DFT results

According to r²SCAN, an O atom (neighbours Ga at 1.79 Å (which has 4 O), Ga at 1.82 Å (4 O), In at 2.55 Å (4 O); 2.3 Å from the defect) at an O vacancy (charge 0; the missing O was bonded to 2 In and 1 Ga; nearest metals In at 1.0 Å, In at 2.2 Å, Ga at 2.9 Å, Ga at 3.4 Å and Zn at 3.7 Å) in amorphous InGaZnO4 quenched at 270 K/ps (remark: such values missed their lab check; a learned potential made the glass; the structure isn't a minimum in HSE06) has a ¹⁷O quadrupole coupling constant (C_Q) of -5.93 MHz and a η (EFG) of 0.55.
According to TASK, V_N defect in the interface region of Si3N4 on Si(111) (site in the amorphous Si3N4 film, 2.2 Å off interface 2, CN = 3 (Si)) (remark: one site in one model; shallow levels aren't counted) has a preferred charge state for a Fermi level at the Si valence-band edge of 1 e and a q at E_F = E_CBM of Si of -1 e.
At the rev-vdW-DF2 level, the dissociation of adsorbed RuF into adsorbed Ru and F on Ru(0001) with 15.7 preadsorbed Si atoms per nm² (surface cell area 1.02 nm²) (remark: this method missed its lab check on clean surfaces' barriers; the barrier may be too high, as the path starts above the reactants' lowest state; the saddle has no imaginary mode on a rigid slab; the layer is metastable; an earlier saddle may be higher) shows a forward activation barrier from the adsorbed reactant of 0.56 eV, a reverse barrier height, E_b,rev, from products at infinite separation on the surface of 0.61 eV and a transition-state energy relative to that on the clean surface, both referenced to the gas phase of -1.41 eV.
At the r²SCAN level, layered hexagonal (held flat) ZnO with Mg on 50% of the cation sites (clamped to the wurtzite phase's (0001) plane at -1% biaxial strain, one quasi-random Zn24Mg24O48 cell) (remark: not checked against measurements) shows a lattice parameter a of 3.222 Å and a lattice parameter c of 4.688 Å.
According to RPBE//rev-vdW-DF2, HCHO* → HCO* + H* on Cu(111) (remark: not checked against measurements) has a reaction energy for separately adsorbed reactants and products of 0.20 eV.
According to harmonic transition-state theory on optB88-vdW//rev-vdW-DF2, the reaction BHCl* → BH* + Cl* on Mo(110) (remark: the same calculation in rev-vdW-DF2 missed its lab check on barriers) has a base-10 logarithm of the forward reaction rate constant in s⁻¹ at 200 °C of 9.3, a base-10 logarithm of the forward reaction rate constant in s⁻¹ at 300 °C of 9.9, a base-10 logarithm of the forward reaction rate constant in s⁻¹ at 400 °C of 10.3 and a log10 k_b (s⁻¹ per site, unit coverages) at 300 °C of 3.2.
At the r2SCAN+rVV10//rev-vdW-DF2 level, an adlayer of atomic O on Sc/Si-terminated ScSi(010) (axes c < a < b) (1.16 nm² cell) (remark: not checked against measurements; the surface itself rearranges; at best metastable in rev-vdW-DF2; the program warned about an electronic state; may be far too high, as forms that rebuild the surface were set aside) shows an average formation energy per adsorbate with respect to O2 gas, 16.3 adsorbates/nm² of -4.29 eV.
According to B2GP-PLYP-D3(BJ)//ωB97X-D3(BJ), gaseous CoHCl2 (name: dichlorohydridocobalt) (remark: not checked against measurements; not a one-electron transition, so may not be a spectrum's first strong band) has an anion vertical detachment energy of 4.36 eV.
At the HSE06 level, substitutional nitrogen on the oxygen site (N_O) in tetragonal GeO2 (charge 0, spin 1/2, about C2v symmetry, nucleus: Ge with 5 O at 1.86 to 1.92 Å and 1 N at 1.91 Å, 1.91 Å from the atom with the most spin, mean of 2 alike) (remark: the isotropic part lacks core polarization) shows a ⁷³Ge hyperfine principal value A_1 (ordered by increasing magnitude) of 18.7 MHz, a principal HFCC A(⁷³Ge), intermediate in magnitude of 18.8 MHz and a ⁷³Ge principal hyperfine coupling constant (largest in magnitude) of 20.2 MHz.
According to rev-vdW-DF2, SiH3I* -> SiH3* + I* on RhSi(011) with the MnP structure, Si-terminated, in the b < a < c setting (remark: this method missed its lab check; a pose with a barely broken bond is lower; no saddle was found on the path) has a forward barrier on the proposed reaction coordinate, measured from the adsorbed reactant of 0.28 eV.
At the CCSD(T)//ωB97X-D3(BJ) level, the reaction YCl3(NH3)(g) + e⁻ → YCl3⁺(g) + NH3(g) + 2e⁻ (remark: not checked against measurements) shows a thermochemical reaction threshold ΔE(0 K) of 12.21 eV.
According to r2SCAN with HSE06 band edges + a polaron self-interaction correction, substitutional yttrium on the hafnium site (Y_Hf) in ferroelectric orthorhombic HfO2 (dopant-favourable growth limit, (Δμ_Y, Δμ_Hf) = (-8.42, -9.15) eV with respect to the elements) (remark: not checked against measurements) has a defect formation energy of the 0 charge state for E_F at the valence band edge of 2.00 eV.
At the a collision-limit estimate on ωB97M-V//PBE0-D3(BJ) level, the gas-phase reaction AlH2(OiPr) → AlH2 + OiPr (remark: not checked against measurements) shows a log10 of the upper limit to the high-pressure-limit rate constant (s⁻¹) at 200 °C of -35.8, a log10 of the upper limit to the high-pressure-limit rate constant (s⁻¹) at 300 °C of -26.4 and a log10 of the upper limit to the high-pressure-limit rate constant (s⁻¹) at 400 °C of -19.7.
According to HSE06, interstitial silicon (Si_i) in β-Si3N4 (charge -1, spin 1/2, about Cs symmetry, nucleus: N with 4 Si at 1.80 to 2.08 Å, 2.08 Å from the atom with the most spin) has a principal component of A(¹⁴N) with the smallest absolute value of 0.51 MHz, a ¹⁴N A-tensor eigenvalue of intermediate magnitude of -1.78 MHz, a largest-magnitude principal value of the ¹⁴N hyperfine tensor of -1.93 MHz and a core-polarization contribution to the ¹⁴N isotropic hyperfine coupling constant of -0.22 MHz.
At the r2SCAN+rVV10 level, one Xe atom in OSG network (SiCOH) of composition Si27C18O45H54 with 1.5 silicon atoms per CH3 group (most stable site in a single supercell, center 2.93 Å from the nearest unperturbed host atom, shortest guest–host distance d(Xe–H) = 3.07 Å, static) (remark: the glass is a bond-switching model) shows a Bader effective charge of xenon of 0.03 e, a maximum displacement magnitude among the glass matrix atoms of 1.83 Å and a distortion energy of the glass matrix of 0.04 eV.
According to PBE0-D3(BJ), the gas-phase reaction [Mg(OtBu)2]2 → 2 Mg(OtBu)2 (remark: not checked against measurements) has a dissociation enthalpy (T = 298 K) of 304.2 kJ/mol and an entropy of reaction at 298 K and 1 bar of 195 J/(mol K).